Calculated properties

Formula & Space group & Functional & Work function [eV] \\
\hline
Ag$_{2}$F$_{3}$ (01-12) surface & #167 & DFT-r2SCAN & 6.20 \\